formula & space group & system & functional & remark & result \\
\hline
Bi$_3$InSe$_6$ & No. 8 & Ge incorporated on the Bi sublattice (site 1 of 3), 1 of 9 replaced & rVV10 & doubtful: the moment doesn't fit the electron count, so bands are partly filled on this k-mesh & net spin moment of the cell 0.555 μB; largest spin moment on one atom 0.062 μB \\
RhSnTe & P21/c & (110) surface, 8.8 Å film & DFT-HSE06 & - & ionization energy 5.03 eV \\